First-principles data

compound & symmetry & method & remark & excess enthalpy over a mechanical mixture of P$\bar{1}$ Bi$_{6}$Se$_{4}$S$_{2}$Te$_{3}$ and P$\bar{1}$ Sb$_{6}$Se$_{4}$S$_{2}$Te$_{3}$ [meV/atom] \\
\hline
BiSb5Se4S2Te3 & P1 & r²SCAN-L & doubtful: it includes the strain energy of another functional's geometry & 1.099 \\
Bi3Sb3Se4S2Te3 & P1 & r²SCAN-L & doubtful: it includes the strain energy of another functional's geometry & -0.300 \\